First-principles data

Within LDA, Na2H2Ni3P2O10 (P-1) is found to have a highest spin magnetic moment among all atomic sites of 1.560 μB. Within WC, Nb2Sn3 (110) (Cmce) (11.2 Å slab) is found to have a theoretical E_gap of 0.00 eV. Within HSE06, the neutral H interstitial in gallium(III) fluoride (R-3c) (32-site supercell) is found to have a theoretical largest E_g near the Fermi energy of 7.073 eV and a theoretical HOMO-LUMO gap of 0.000 eV. In the lab, undoped GaF3 (R-3c) shows a band gap of 9.8 eV. CoPt2Pd (11-20) (R-3m) (4.1 Å slab) was studied in r²SCAN, where its density of states N(E) averaged over approximately E_F ± 0.2 eV equals 0.999 states/eV per atom, its spin polarisation in the vicinity of the Fermi level equals -64.45 % and its highest spin magnetic moment among all atomic sites equals 2.255 μB. Cs2HfCl4Br2 (100) (C2/m) (12.7 Å slab) was studied in r²SCAN, where its specific surface energy equals 0.12 J m-2. TaNbIrAl3 (P63mc) was studied in PET-OMat-S (machine-learned potential), where its V/N equals 15.6 Å³ per atom. Within LDA, Ga3AlN2As2 (010) (Cm) (3.5 Å slab) is found to have an E_vac − E_VBM of 5.43 eV. Within r²SCAN, the (100) surface of U2Pt2In (P42/mnm) (3.7 Å film) is found to have a WF of 3.38 eV. Within GGA-PBEsol, Rh5Zn (P4/mmm) is found to have a formation energy from the elements of -0.08 eV/atom. Within HSE06, CsLi2Sb (100) (Pmmn) (19.1 Å slab) is found to have a theoretical E_gap of 1.53 eV. Within PBEsol+DMFT, Ti2Ir2Co2ZnGa (P-4m2) is found to have a largest long-lived d-shell local moment in the paramagnetic state of 0.472 μB and a maximum instantaneous local moment of a d shell of 1.562 μB. ScBi2AlO6 (P21/c) was studied in GGA-PBEsol, where its theoretical E_gap equals 2.59 eV. A Ca-on-La substitution in La3Pt2In3 (P-62m) (1 of 9 replaced) was studied in optB88-vdW, where its density of states N(E) averaged over approximately E_F ± 0.4 eV equals 0.642 states/eV per atom. Within GGA-PBEsol, an In-on-Au substitution (11-fold site) in ZrAu3Al2 (P63/mmc) (1 of 18 replaced) is found to have a density of states N(E) averaged over approximately E_F ± 0.4 eV of 0.407 states/eV per atom. A neutral Mg vacancy (next to 1 Ir, 3 Mg and 12 Zn) in Mg3IrZn8 (Cm) (36-atom cell) was studied in HSE06, where its density of states N(E) averaged over approximately E_F ± 0.4 eV equals 0.164 states/eV per atom. Within BEEF-vdW, an In-on-Zn substitution (site 3 of 3) in MgCu4Zn3 (P4/mmm) (1 of 12 replaced) (remark: doubtful: it includes the strain energy of another functional's geometry) is found to have a substitutional energy of 0.47 eV.